HISS run on substitutional nitrogen impurity (N_O) in low-density (4.75 g cm⁻³) amorphous InGaZnO4, first shell of the O site before the defect is introduced: Ga at 1.84 Å, In at 2.04 and 2.11 Å (remark: a learned potential made the glass; not checked against measurements, and a related check on crystals missed; a single hole may be bound too weakly; one site in one model) finished: transition level below conduction band (+1/0) = 0.63 eV, transition level above valence band (+1/0) = 2.74 eV
rev-vdW-DF2 run on V_N–Cd_B pair in isolated 1L h-BN (remark: the electrons may not be bound; the conduction band edge is a weakly bound state; such values missed their lab check) finished: transition level below conduction band (-1/-2) = -1.14 eV